At the HSE06 + one-dimensional multiphonon theory level, B on Si's site next to interstitial Cu in alpha-quartz SiO2 [P3221] (net spin 0 μB at charge 0 and 1 μB at charge -1) (remark: one charge is never the lowest (negative U); from an extrapolated curve; such values missed their lab check badly, and real capture can be far faster) shows an electron capture cross-section σ$_{n}$ at 300 K via direct multiphonon emission, defect charge q = 0 before capture of 1.5e-18 cm², an electron capture cross-section σ$_{n}$ at 150 K via direct multiphonon emission, defect charge q = 0 before capture of 4.3e-22 cm², an electron capture cross-section σ$_{n}$ at 450 K via direct multiphonon emission, defect charge q = 0 before capture of 4.2e-17 cm², an electron capture coefficient C$_{n}$ at 300 K by direct multiphonon capture, initial charge state 0 of 2.5e-11 cm³/s and an E$_{σ}$ for electron capture near 300 K, initial charge state q = 0 of 0.25 eV.
At the r2SCAN+rVV10 level, the band of the rock of CH3 bonded to N (mixed with the antisymmetric deformation of CH3 bonded to N; the highest in wavenumber of 4 such; one mode per cell) at the reacting site after the step SiMe2(NMe2)2 → SiMe2(NMe2)* + NMe2* on bare α-Al$_{2}$O$_{3}$(0001) slab (simulation cell of 1.4 nm²) (remark: other bonds also changed, which the equation doesn't show; the product may have lower forms) shows a contrib. of named motion to band of 64 %.
At the r2SCAN level, an extra Ni atom in amorphous silicon oxycarbide with 9% C and no H (charge 0, mean over cells) (remark: the glass is a bond-switching model) shows a Bader charge of nickel (Ni) at the beginning of the diffusion hop of 0.20 e, a total spin moment at the initial state (IS) of the hop of 0.0 μ_B, a d$_{min}$(Ni–X), X = any atom, migration initial state of 1.96 Å and a distortion energy of the amorphous matrix in the initial state of migration of 2.64 eV.
At the r2SCAN+rVV10//rev-vdW-DF2 level, the reaction Sc(N(CH3)2)3(g) + SiH3CH3(g) → ScSi(s) + 3 CH3NCH2(g) + 5/2 H2(g) + CH4(g) (remark: this method missed its lab check, putting depositions too far uphill) shows an E$_{elec}$(products) − E$_{elec}$(reactants) of 2.73 eV, a reaction free energy at 200 °C with each gas at 1 bar of -0.48 eV, a reaction free energy at 300 °C with each gas at 1 bar of -1.05 eV and a reaction free energy at 400 °C with each gas at 1 bar of -1.63 eV.
At the rev-vdW-DF2 on r2SCAN+rVV10 geometries level, the reaction Zr-O + H2S → Zr-SH + H-O of one molecule with one Zr-O bond in vitreous ZrO$_{2}$ (attack on Zr bonded to 7 O, cleaving one typical 2.13 Å bond to O that links 3 Zr, at 123° and 127° to that bond) (remark: the same calculation in r2SCAN+rVV10 missed its lab check on reaction energies; a learned potential made the glass; other bonds change too; the search is unsure in glasses with a metal; the molecule splits at another bond first; the attacked bond doesn't fully break) shows a Δ$_{r}$E relative to the infinitely separated molecule and glass, negative if exoergic of 0.64 eV.
According to r2SCAN-D4//ωB97X-D3(BJ), NbF$_{5}$ + SiCl(CH$_{3}$)$_{3}$ → NbClF$_{4}$ + SiF(CH$_{3}$)$_{3}$ (gas-phase ligand exchange) (remark: not checked against measurements) has an activation enthalpy at 298 K relative to the separated reactants on the singlet surface of 40.3 kJ mol⁻¹.
At the LC-ωPBE-D3(BJ)/SMD//B3LYP-D4 level, Si-N bond breaking by H2O (NH$_{3}$-assisted, aqueous, Si3N4 cluster model Si(NHSiH$_{3}$)(NH$_{2}$)$_{2}$-NHSiH$_{3}$) (extra explicit waters: 3, etchant: 1 M, mechanism: associative) (remark: this method missed its lab check) shows a ΔG$_{PC}$ relative to isolated reactants (T = 25 °C) of -26.5 kJ mol⁻¹.
According to r2SCAN, the complex formed by a N dopant on an O site and a Sr dopant on a Hf site in o-hafnia [No. 29] (charge-state-specific ground-state geometry) (remark: not checked against measurements) has a P$_{min}$ (q = +1, E$_{F}$ at VBM), lowest principal value of the elastic dipole tensor P$_{ij}$ (P > 0 for expansion) of 18.1 eV, a second-largest principal value of the elastic dipole tensor P$_{ij}$ at q = +1 with the Fermi level at the valence band edge (positive sign for expansion) of 25.3 eV and a highest principal component of the elastic dipole tensor, P$_{max}$ (charge state +1, Fermi level at the valence band maximum, positive for expansion of the host) of 35.1 eV.
At the r2SCAN on HSE06 geometries level, interstitial H in zinc-blende InP [F-43m] (charge 0, spin 1/2, about C3v symmetry, nucleus: P with 4 In at 2.55 to 2.56 Å, 6.49 Å from the atom with the most spin, mean of 3 alike) (remark: this charge is never the stable one) shows a Voronoi spin population of the atom of 0.017 electrons.
At the LAK on r2SCAN geometries level, an O atom (bonded to 1 In and 2 Ga; 2.62 Å from the defect) at an O vacancy (charge +2; the missing O was bonded to 1 In and 3 Ga; nearest metals Ga at 2.2 Å, Ga at 2.3 Å, Ga at 2.3 Å, In at 2.7 Å and Ga at 3.0 Å) in amorphous In-Ga-O with In:Ga = 1:1 (remark: such values missed their lab check; a learned potential made the glass) shows a ¹⁷O NMR quadrupolar coupling parameter C_Q of 3.71 MHz.
According to HSE06, interstitially incorporated H close to where the SiO$_{2}$ film meets the 4H-SiC(11$\bar{2}$0) substrate (1.8 Å deep in the amorphous SiO$_{2}$ measured from interface #1, number of O bonds 1 for charge +1 e and 1 for charge -1 e) (remark: one site in one model; the H stays a proton, with its electrons on the stack's own atoms) has a net spin moment, q = 0 of 1 μ_B, a nearest-neighbor distance of the H atom, to O, charge state 0 of 0.958 Å, a Q(H) from IAO analysis, charge state 0 of 0.42 e and a maximum Hirshfeld spin moment on a single atom (C), charge state 0 of 0.60 μ_B.
According to LAK on r2SCAN geometries, an O atom (neighbours Ga at 1.90 Å (which has 4 O), Zn at 1.94 Å (4 O), Ga at 2.13 Å (5 O), Ga at 2.30 Å (4 O); 2.84 Å from the defect) at an O vacancy with one H 2.7 Å away (charge 0; as H on metal; the missing O was bonded to 1 In, 1 Ga and 2 Zn; the metals nearest to the vacant site are Ga at 1.7 Å, In at 2.0 Å, Zn at 2.8 Å, Zn at 3.0 Å and Zn at 3.0 Å) in a-In–Ga–Zn–O with cation ratio In:Ga:Zn = 3:1:2 (remark: a learned potential made the glass; it may ionize in a larger cell; this form is never the stable one in HSE06) has a site-projected s spin magnetisation (PAW sphere) of 0.004 electrons and a p contribution to the atom's net spin in its projector augmented-wave (PAW) sphere of 0.058 electrons.